Computed values

With r2SCAN meta-GGA, we obtain for CePt2B (P6222) an interband part of Im ε(ω) at a photon energy of 0.5 eV of 51, an interband part of Im ε(ω) at a photon energy of 0.75 eV of 36, an interband part of Im ε(ω) at a photon energy of 1 eV of 37, an interband part of Im ε(ω) at a photon energy of 1.25 eV of 32, an interband part of Im ε(ω) at a photon energy of 1.5 eV of 25 and an interband part of Im ε(ω) at a photon energy of 2 eV of 16.